Simulation summary

intermetallic ScAl (Pm-3m), Pt diffusion via vacancies, on the Sc sublattice, in a pair with one Sc vacancy / optB86b-vdW on r2SCAN geometries (remark: not checked against measurements; the whole cell distorts, so it may depend on the cell's size; an upper bound; activation energies built on it missed their lab check) / migration barrier in all three dimensions 1.01 eV / E_saddle,max (solute hops) − E_min (solute–vacancy pair) 0.92 eV
excess nitrogen atom in a-Ir45Ta55, in one cell, at the highest saddle of the easiest endless path, with nearby atoms Ta 2.02, Ta 2.07, Ir 2.19, Ir 2.20, Ta 2.58 Å away, without zero-point energy / RPBE on rescaled r2SCAN geometries (remark: not checked against measurements; for H in metallic glasses such barriers are mostly above the measured ones; a learned potential made the glass) / activation energy Qp for permeation from gaseous N2 on a per-atom basis 0.56 eV / Ea,diff 2.10 eV
CH3Br/ScSi(010) (Sc/Si-terminated, axis convention c < a < b) / rev-vdW-DF2 / shortest Br-Sc distance (adsorbate Br, surface Sc) 2.94 Å / intra-adsorbate C–H bond length 1.09 Å / intra-adsorbate C–Br bond length 2.05 Å
amorphous HfO2/amorphous In3GaZn2O8 heterostructure, Hf atom (bonded to 6 O at 2.04 to 2.24 Å and 1 Hf at 3.73 Å; 2.1 Å from the defect's centre; 6.0 Å into the amorphous HfO2 from the other interface) at an O vacancy (charge 0; 4.4 Å into the amorphous HfO2 from the interface) in a stack / HSE06 ΔSCF (remark: atoms' shifts narrowly missed their lab check; one small model of the interface; the frozen core made Hf's shifts 21% too large in test molecules) / Hf 4f CLS vs. the same atom with the defect absent -0.56 eV
interstitial O in amorphous In-Ga oxide (In:Ga = 1:5), at a site where it rests at charge 0 as a peroxide ion, with O bonded to Ga at 1.87 Å, Ga at 2.12 Å, and O bonded to Ga at 1.89 Å, Fermi level at the conduction band minimum, against ½O2 / DD-PBE0 (remark: a learned potential made the glass; not checked against measurements, and a related check on crystals missed; one site in one model) / charged-state formation energy (q = 0) 1.23 eV
amorphous oxide with a metal composition of In:Ga:Zn = 2:3:1, O atom (neighbours Ga at 1.82 Å (which has 4 O), Ga at 1.93 Å (5 O), In at 2.19 Å (5 O), Zn at 2.31 Å (5 O); 2.58 Å from the defect) at an O vacancy (charge +2; the missing O was bonded to 2 In, 1 Ga and 1 Zn; nearest metals In at 2.3 Å, Zn at 2.3 Å, In at 2.9 Å, Ga at 2.9 Å and Ga at 3.4 Å), 1 eV line broadening, absolute energy scale set by the measured peak of ZnO / r2SCAN with a full core hole (remark: not checked against measurements; a learned potential made the glass) / O K-edge σ_abs at peak 1 of 2 0.98 Mb / σ_abs at O K-edge peak 2 of 2 0.94 Mb
second transition state in the aqueous cleavage of the Si-N bond of Si(NH2)(OH)2-NHSiH3 (a silicon nitride cluster model) by HF2⁻ with NH4⁺, 3 further explicit waters, etchant at 1 mol/L, its parts already together, associative path; at this point: H transfer / B3LYP-D4/C-PCM / internuclear distance of the scissile Si–N bond to the leaving group 1.893 Å / abs(ν_imag) 979 cm⁻¹
MgAl2O4 (Fd-3m), spinel structure, in shear on (111) along [-1-12], other stresses relaxed / DFT (PBEsol) (remark: not checked against measurements; in r2SCAN an instability sets in before the peak) / engineering shear strain γm corresponding to the stress maximum 29.4 %
O-covered Ag(111) at a coverage of 6.9 O atoms/nm², starting from the clean surface, removal of one surface atom as Ag(g), cell area 0.86 nm² / r2SCAN+rVV10 (remark: not checked against measurements; a rebuilt layer, which a real surface needn't reach; an upper bound) / E_removal (easiest site found, any ligands from the surface) 3.39 eV
PtS2 monolayer supported on a polar α-In2Se3-like Al2Te3 monolayer, 2×2 PtS2 on the tetrahedral side of a √3×√3 polar layer strained to match, 30° twist, P toward PtS2 / optB86b-vdW (remark: not checked against measurements; rough, as the gap is nearly or fully closed) / VB edge position relative to E_vac on the upper side -4.758 eV / energy of the conduction band bottom with the top-side vacuum level set to zero -4.748 eV
hydroxylated m-HfO2(-111) surface (OH coverage: 2.3 nm⁻² terminal, 2.3 nm⁻² bridging), band of the symmetric Hf-O stretch of OH bonded to two Hf (2 modes per cell) at the reacting site before the step O-H* + O-Hf(OH)3* → (O)2Hf(OH)2* + H2O (earlier: HfCl4 binds at O-H and loses Cl as HCl, then H2O replaces the grafted group's Cl with OH, releasing HCl (three times)), simulation cell of 1.3 nm² / r2SCAN+rVV10 / mean bond length ⟨r⟩ of the stretching bonds 2.115 Å / Cartesian interatomic force constant along the bond 7.2 eV/Å²
Si (Fd-3m), Re on Si's site at the perfect 60° dislocation, Burgers vector 1/2⟨110⟩, line along ⟨110⟩, glide plane (111), core structure: glide set, with a 5/7 ring and its core atoms paired along the line, one defect per 15.4 Å of line / DFT (r2SCAN) (remark: this method missed its lab check) / dislocation binding energy of the defect with charge 0, positive if attractive 1.04 eV
cristobalite-like GeSe2 (I-42d), substitutional Te impurity at the Se site / DD-RSH-CAM / ε(+/0) − Ev 0.34 eV / Ec − ε(+/0) 2.51 eV / ε(0/2-) − Ev 2.43 eV / Ec − ε(0/2-) 0.43 eV
Ir (Fm-3m), free-standing 2.15 nm diameter [110] nanowire, 69 atoms per repeat / RPBE on rescaled r2SCAN geometries (remark: this method missed its lab check on elements' work functions) / work function 5.21 eV
gaseous Zn(CH2tBu)Cl, name: chloro(neopentyl)zinc / binary-encounter-Bethe (BEB) theory on G0W0 levels//ωB97X-D3(BJ) (remark: this method missed its lab check) / peak electron-impact total ionization cross section (TICS) 20.6 Å²
bare TiN(100) slab, one impact of a neutral 25 eV O atom, perpendicular impact aimed 0.1 Å from the highest Ti atom, trajectory 0.10 Å from an Ti 0.2 Å deep and 0.10 Å from an N 2.2 Å deep, slab temperature 0 K, depth increasing into the slab from zero at the host's highest atom, negative above it / r2SCAN molecular dynamics (remark: the pseudopotentials make the closest collision's repulsion too high; one trajectory, not a mean) / E_kin of the projectile at 0.5 fs 25.31 eV / E_kin of the projectile at 4.1 fs 26.40 eV / E_kin of the projectile at 7.6 fs 28.39 eV / E_kin of the projectile at 11 fs 22.09 eV / E_kin of the projectile at 13 fs 2.78 eV / E_kin of the projectile at 18.4 fs 11.99 eV
monoclinic O2Zr, Ta-Hf pair (Ta(Zr)–Hf(Zr)), charge +1, atom: Hf with 7 O at 2.05 to 2.29 Å, part of the defect / PBEsol ΔSCF on r2SCAN geometries (remark: such values missed their lab check, which had only other elements; the frozen core may make Hf's shifts 10 to 20% too large) / Hf 4f core-level shift with respect to Hf_Zr in the 0 charge state 0.22 eV
Ru(10-10) + 4.4 F nm⁻² (terrace), etch step *RuF4 + *F → RuF5(g) (the Ru is an adatom, and takes F from the terrace), cell area 0.92 nm² / r2SCAN+rVV10 (remark: its electronic state is in doubt; other bonds change too; r2SCAN+rVV10's magnetism here may be an artefact) / qTS(F) of the reacting atom (Bader) -0.60 e
bcc Ta, migration of the Ge(Ta)–V(Ta) pair, path: the lowest for long-range travel / DFT (r2SCAN) / migration barrier Em 0.92 eV
hexagonal La2O3 (P-3m1), Y on La's site next to a vacancy of O, charge -1, spin 1/2, on the O site with 6 La at a mean 2.73 Å, about C1 symmetry, nucleus: La with 7 O at 2.37 to 2.91 Å, 3.73 Å from the atom with the most spin / PBEsol on HSE06 geometries (remark: this charge is never the stable one; the defect's images may have set the spin's place; the isotropic part lacks core polarization) / ¹³⁹La isotropic hyperfine coupling constant 0.94 MHz / b(¹³⁹La) (A∥ = a_iso + 2b) 4.25 MHz
non-crystalline GaF3, reaction Ga(Me2amd)* + 2 F* → Ga vacancy + GaF2(Me2amd)(g) (Me2amd = N,N'-dimethylacetamidinate) at a top Ga atom (originally bonded to 5 F), cell area 1.39 nm² / r2SCAN+rVV10 (remark: not checked against measurements; one site of one small amorphous model) / energy required for desorption of the etch product 3.13 eV
process SiF3(SiH2PH2) + H2O2 → SiF3(OSiH2PH2) + H2O in the aqueous phase, in pure water, 1 M undissociated molecules, continuum solvation only / ωB97M-V/SMD//B3LYP-D4 (remark: checked against only a few measurements) / ΔG_rxn at 25 °C -536.4 kJ mol⁻¹ / Eel(products) − Eel(reactants) -554.1 kJ mol⁻¹
amorphous oxide with a metal composition of In:Ga:Zn = 2:1:3, O atom (bonded to 2 In and 1 Ga; 2.68 Å from the defect) at an O vacancy (charge +2; the missing O was bonded to 2 In and 2 Zn; nearest metals In at 2.3 Å, In at 2.6 Å, Zn at 2.7 Å, Zn at 3.0 Å and Zn at 3.1 Å) / HSE06 on r2SCAN geometries (remark: such values missed their lab check; a learned potential made the glass) / nuclear quadrupole coupling constant C_Q of ¹⁷O 3.51 MHz
threefold-coordinated N with a dangling bond (bonded to three Ga) near the HfO2/GaN(0001) interface, at a depth of 1.3 Å in GaN, measured from interface 2 between its N face (000-1) and HfO2 / DFT (r2SCAN) (remark: one site in one model; shallow levels aren't counted) / stable defect charge at EF − EV = 0, with EV that of GaN 0.00 e
the gas-phase ligand exchange PtF6 + TiCl4 → PtClF5 + TiCl3F / transition-state theory with Eckart tunneling on PW6B95-D3(BJ)//ωB97X-D3(BJ) (remark: not checked against measurements; in ωB97M-V at 300 °C it's limited by collisions, so only an upper bound; overstated, as the saddle lies below the reactants; the pair may be trapped as a complex; strong spin-orbit coupling is left out) / log₁₀ of the second-order rate constant (cm³ molecule⁻¹ s⁻¹) in the infinite-pressure limit at 100 °C -9.7 / log₁₀ of the second-order rate constant (cm³ molecule⁻¹ s⁻¹) in the infinite-pressure limit at 200 °C -9.6 / log₁₀ of the second-order rate constant (cm³ molecule⁻¹ s⁻¹) in the infinite-pressure limit at 300 °C -9.6 / log₁₀ of the second-order rate constant (cm³ molecule⁻¹ s⁻¹) in the infinite-pressure limit at 400 °C -9.8
reaction Ni(iPr-amd)2(g) + 2 SiH2I2(g) → NiSi2(s) + 2 CH3CH(CH3)NCHCH3(g) + 2 C2H2(g) + 2 HCN(g) + 3 H2(g) + 4 HI(g), iPr-amd: N,N'-diisopropylacetamidinate / rev-vdW-DF2 (remark: this method missed its lab check, putting depositions too far uphill) / reaction energy without zero-point or thermal corrections 10.71 eV / Gibbs free energy change at 200 °C for gaseous reactants and products each at 1 bar 2.36 eV / Gibbs free energy change at 300 °C for gaseous reactants and products each at 1 bar 0.90 eV / Gibbs free energy change at 400 °C for gaseous reactants and products each at 1 bar -0.56 eV
Si3N4 (amorphous, surface NH2: 4.3 nm⁻², surface NH: 4.3 nm⁻²), band of the bend of NH bonded to Hf and Si (mixed with the Si-N stretch of NH bonded to Hf and Si; Hf-N stretch of NH bonded to Hf and Si; one mode per cell) at the reacting site after the step N-H* + HfCl4 → N-HfCl3* + HCl, simulation cell of 1.2 nm² / DFT (PBEsol) (remark: not checked against measurements; one small patch, and a learned potential made the glass; the product may have lower forms; rough, from few k-points) / in-plane infrared intensity Ix + Iy per cell 92 km/mol
bcc W(110) / Mo-terminated A15 Mo3Si(001) junction, written bottom/top, 20:6 surface unit cells matched, mismatch strain up to 1.7%, each crystal twisted by 10° from the previous one (close-packed rows) / DFT (r2SCAN) (remark: an idealized interface; a layer is distorted or partly rebuilt; a lower structure may exist) / Bader charge per area on the lower W (positive = electron loss) -0.4 e/nm² / net charge per unit area of the upper Mo3Si from Bader analysis 0.4 e/nm²
α-cristobalite SiO2(101) slab bearing 4.9 single silanols (≡Si-OH) per square nanometer of surface, band of the Hf-N stretch of N bonded to two C and Hf (mixed with the skeletal bend at N bonded to two C and Hf; the lower in wavenumber of 2 such; one mode per cell) at the reacting site before the step O-Hf(C5H5)(NMe2)2* → O-HfH(C5H5)(NMe2)* + MeN=CH2 (earlier: HfCp(NMe2)3 binds at O-H and loses NMe2 as HNMe2), simulation cell of 1.6 nm² / DFT (PBEsol) / mean bond length ⟨r⟩ of the stretching bonds 2.143 Å
bond cleavage in AlI3* yielding AlI2* and I* on the Al/Rh-terminated (110) facet of RhAl decorated with Rh adatoms at 15.8 nm⁻², A = 1.01 nm² / harmonic transition-state theory on optB88-vdW//rev-vdW-DF2 (remark: the same calculation in rev-vdW-DF2 missed its lab check on clean surfaces' barriers; the surface itself rearranges; a bond is so stretched that an adsorbate may be little more than its pieces; an adsorbed state may be short-lived; it may split as it lands; a ligand has nearly left the adsorbed molecule; may be too fast, as any rise to the separated fragments isn't counted) / base-10 logarithm of the forward reaction rate constant in s⁻¹ at 200 °C 9.7 / base-10 logarithm of the forward reaction rate constant in s⁻¹ at 300 °C 10.2 / base-10 logarithm of the forward reaction rate constant in s⁻¹ at 400 °C 10.5
wurtzite AlN (P63mc), Mo on Al's site, net spin 0 μB at charge +3 and 1 μB at charge +2 / DD-r2SCAN / ε(3+/2+) − Ev 1.35 eV / Ec − ε(3+/2+) 5.30 eV
intermetallic RuTi (Pm-3m), substitutional Y impurity at the Ru site / PBEsol on r2SCAN geometries (remark: not checked against measurements; may not be converged with the cell's size) / heat of solution of yttrium (references: bulk Y and bulk Ru) 4.20 eV